Compound & Case & Method & Remark & BDE at 0 K [eV] \\
\hline
the gas-phase dissociation W(O)Me → WO + CH3 & - & PBE0-D3(BJ)//ωB97X-D3(BJ) & not checked against measurements; a ground state's spin is unsure & 2.92 \\
bond scission in a free CF3CHFCHF2 molecule to form CF3CHF and CHF2 & parent molecule: 1,1,1,2,3,3-hexafluoropropane & ωB97M-V//ωB97X-D3(BJ) & not checked against measurements & 3.91 \\
gas-phase dissociation LaEtCl2 → LaEtCl + Cl & - & r²SCAN-D4//ωB97X-D3(BJ) & not checked against measurements & 5.32 \\